the reaction Ti(NH3)F* → Ti(NH2)(HF)* on N/Ti-terminated TiN(100) / rev-vdW-DF2 (remark: this method missed its lab check; only an estimate, as no saddle converged; a reactant or product has no intact minimum) / activation barrier from the adsorbed reactant 1.75 eV
reaction Ir(Cp)* → Ir* + (Cp)* on Ir(111) precovered with 5.8 O per nm², A = 1.03 nm² / RPBE//rev-vdW-DF2 (remark: DFT didn't follow the whole path) / activation barrier from the adsorbed reactant 3.18 eV / reverse activation barrier from the separately adsorbed products 2.15 eV / energy of the transition state less that on the clean surface, both relative to the gas 1.59 eV
the reaction Al(C2H5)Br* → AlBr* + C2H5* on Al-terminated γ-TiAl(110) / r2SCAN+rVV10//rev-vdW-DF2 (remark: the same calculation in rev-vdW-DF2 missed its lab check; the slab's lower magnetic state isn't used; the top lies below the separated reactants or products) / activation barrier from the adsorbed reactant 0.38 eV
the reaction Zr(N(CH3)2)* → Zr(CH3NCH2)* + H* on Si-terminated ZrSi2(021) (axes c < a < b) / r2SCAN+rVV10//rev-vdW-DF2 (remark: the same calculation in rev-vdW-DF2 missed its lab check; the barrier may be too low, as DFT didn't follow the whole path) / activation barrier from the adsorbed reactant 0.99 eV